## Pb2SnHfO6 (space group P4/mmm)
BLYP results
remark: doubtful
directionally averaged hole effective mass (harmonic mean): 0.510 m_0

## orthorhombic ordered TaW$_{0.5}$Mo$_{0.5}$Al$_6$ (space group No. 47), +1.5% shear deformation between [001] and [010]
PET-OMAD-S (machine-learned potential) results
E$_{strain}$: 0.960 meV atom⁻¹
shear stress σ$_s$: 1.357 GPa

## zinc blende InAs, ε$_{biax}$ = +3% in the (110) plane, all other strains zero
DFT-PBE results
E$_{strain}$: 16.80 meV atom⁻¹
⟨σ$_∥$⟩ (tension positive): 3.091 GPa

## rhombohedral MnNiC$_2$O$_6$ (space group No. 148)
optB88-vdW+U results
net spin moment: 0.3 μB/atom